DFT results

NiPt2CuGe4 (space group P2/m) / r²SCAN+rVV10 / net spin moment 0.0 μ_B/atom
barium hafnium tin telluride (BaHfSnTe₅) (space group Pc) / r²SCAN / crystal density 6.02 g/cc / signed distance to the hull of all other phases (positive above) 65 meV/atom / E<sub>coh</sub> 3.80 eV/atom
ReBr2Cl2 (space group P2/m) / HSE06+D3 / largest atomic magnetic moment 1.11 μB / saturation magnetization 0.00 T
Li<sub>2</sub>CuVO<sub>4</sub> (space group I-42m, #121) / r²SCAN+U / formation enthalpy -2.1 eV/atom